Simulation summary

| crystal | case | method | remark | initial-state Ga 1s binding-energy shift (relative to its element's mean in the defect-free film) [eV] | initial-state Ga 1s binding-energy shift (relative to the same atom without the defect) [eV] |
|---|---|---|---|---|---|
| a-InGaZnO4 obtained at a quenching rate of 3 K ps⁻¹ | Ga atom (bonded to 5 O; 2.93 Å from the defect) at an O vacancy holding one H (charge -1; as H on metal; the missing O was bonded to 2 Ga and 1 Zn; nearest metals Ga at 1.6 Å, Zn at 1.7 Å, Ga at 2.1 Å, Ga at 3.1 Å and Zn at 3.5 Å) | r2SCAN meta-GGA | not checked against measurements; a learned potential made the glass; it may ionize in a larger cell; metals trap two of the electrons, and in HSE06 such forms are almost never as stable as charge +1; without the cell's charged background, about 0.2 eV higher per unit of positive charge; with the core hole its sign may differ | 0.00 | 0.05 |